Calculations on VNi2Ga (space group P4/mmm) with PBEsol yield a formation enthalpy of -0.29 eV/atom.
Calculations on a sheet of Hf2Sn3S9Se (space group Cm) (2 monolayers) with r2SCAN+D3(BJ) yield an energy of cleavage of 0.31 J m-2.
With r²SCAN, we obtain for RhCoNiAl3 (space group P4mm) a DOS near E_F (about ±0.4 eV) of 0.310 states/eV per atom, a spin polarisation of the electronic states near the Fermi level of 19.65 % and a largest atomic spin magnetic moment of 0.780 μB.
With PBEsol, we obtain for Tl2InTiCl6 (space group R-3) a c13 of 10.61 GPa, a c33 of 11.47 GPa, a c44 of 5.29 GPa, a largest atomic spin magnetic moment of 0.823 μB, a ν (Hill average) of 0.360 and a speed of sound (longitudinal, polycrystalline) of 2.114 km s⁻¹.
With WC, we obtain for the (110) surface of Pb3SnSe3Te (space group P4mm) (15.7 Å film) a valence band maximum below the vacuum level of 4.11 eV.
Calculations on the Cu8In(100) surface (space group I4/mmm) (11.6 Å slab) with BEEF-vdW yield a DOS near E_F (about ±0.2 eV) of 0.342 states/eV per atom.
With LDA, we obtain for LaTiSnO6 (space group I-4) a formation enthalpy of -2.61 eV/atom.
With PET-OMat-S (machine-learned potential), we obtain for neutral antisite Ti on the Mo sublattice in WTiMo2S8 (space group Imm2) (24-atom supercell, referenced to the pure elements) (remark: doubtful: it includes the strain energy of another functional's geometry) an E_f of -0.43 eV.
Calculations on Cu2Al2S3Te (space group C2) with DD-RSH-CAM yield a calculated band gap of 2.77 eV.
Calculations on Ba substituting for K (6-fold site) in K4PtP2 (space group R-3m) (1 in 16) with AM05 (remark: doubtful: it includes the strain energy of another functional's geometry) yield an energy of substitution of -1.26 eV.
With r2SCAN+SOC, we obtain for the (001) surface of LuSn2 (space group Cmcm) (8.5 Å film) a DOS near E_F (about ±0.2 eV) of 0.527 states/eV per atom.
With r²SCAN, we obtain for Cd4HgSeTe4 (space group Cm) a formation enthalpy of -0.52 eV/atom.